First-principles data

Q: What does GGA-PBEsol give for a neutral vacancy on the lanthanum sublattice (next to 4 La and 12 Rh) in SrLa$_{3}$Rh$_{8}$ [No. 160] (supercell size: 36 atoms, reference: pure elements)?
A: The energy of formation is 3.30 eV.

Q: What does r²SCAN give for neutral manganese on the silicon site in trimanganese silicide [No. 59] (32-atom supercell, Mn-rich conditions) (remark: doubtful: the cell may not be fully relaxed)?
A: The energy of formation is 1.77 eV.

Task: estimate the r2SCAN+D3(BJ) result for a neutral vacancy on the iodine sublattice (site 3 of 4) in zirconium(IV) iodide [No. 15] (40-atom supercell, Zr-rich conditions).
Answer: energy of formation 1.23 eV

Q: What does vdW-DF2 give for neutral germanium on the silicon site (next to 3 Ge, 2 Si, 2 V and 3 W) in VWGeSi$_{3}$ [No. 38] (supercell size: 36 atoms, reference: pure elements) (remark: doubtful: it includes the strain energy of another functional's geometry)?
A: The energy of formation is 0.82 eV.

Q: What does r²SCAN give for a neutral Ge vacancy in Co2AlGe [P4/mmm] (32-atom cell, from the pure elements)?
A: The energy of formation is 1.33 eV.

Q: What does PET-MAD-S 1.6 (machine-learned potential) give for neutral aluminum on the lanthanum site in La$_{2}$Zn$_{3}$InAl$_{4}$ [No. 115] (supercell size: 30 atoms, reference: pure elements)?
A: The energy of formation is 3.19 eV.

Task: estimate the GGA-PBEsol result for a neutral Ti vacancy (next to 6 N) in Ti2Nb4CN5 [P1] (36-atom cell, from the pure elements).
Answer: energy of formation 2.55 eV

Task: estimate the mBEEF result for neutral gold on the aluminum site (site 2 of 3) in Sr$_{2}$MgAu$_{3}$Al$_{4}$ [No. 115] (supercell size: 30 atoms, reference: pure elements) (remark: doubtful: it includes the strain energy of another functional's geometry).
Answer: energy of formation 0.51 eV

Task: estimate the GGA-PBEsol result for neutral indium on the silver site in SrAgIn$_{2}$ [No. 63] (supercell size: 32 atoms, reference: pure elements).
Answer: energy of formation 0.11 eV

Task: estimate the MS2 result for neutral cadmium on the ytterbium site in YbCu$_{4}$Cd [No. 216] (supercell size: 24 atoms, reference: pure elements) (remark: doubtful: it includes the strain energy of another functional's geometry).
Answer: energy of formation 1.57 eV

Task: estimate the r2SCAN+rVV10 result for a neutral vacancy on the palladium sublattice (site 3 of 5) in CrPd$_{14}$Ga [No. 123] (supercell size: 32 atoms, reference: pure elements).
Answer: energy of formation 1.64 eV

Task: estimate the r2SCAN+rVV10 result for a neutral Ag vacancy (site 1 of 3) in Ag5SnSe6 [C2/m] (36-atom cell, from the pure elements).
Answer: energy of formation 0.62 eV

Q: What does GAM give for neutral iridium on the platinum site in W$_{2}$Ir$_{9}$Pt [No. 123] (supercell size: 48 atoms, reference: pure elements) (remark: doubtful: it includes the strain energy of another functional's geometry)?
A: The energy of formation is 0.13 eV.

Task: estimate the r²SCAN result for neutral interstitial lanthanum in La$_{8}$As$_{5}$S$_{3}$ [No. 166] (supercell size: 32 atoms, reference: pure elements) (remark: doubtful).
Answer: energy of formation 4.05 eV

Task: estimate the HSE result for a neutral vacancy on the tellurium sublattice (site 3 of 3) in Sn$_{4}$SeTe$_{3}$ [No. 13] (supercell size: 32 atoms, reference: pure elements) (remark: doubtful: it includes the strain energy of another functional's geometry).
Answer: energy of formation 1.80 eV

Task: estimate the HSE06+D3(BJ) result for neutral interstitial sulfur in arsenic(II) sulfide [No. 19] (32-atom supercell, As-rich conditions) (remark: doubtful: it includes the strain energy of another functional's geometry).
Answer: energy of formation -0.25 eV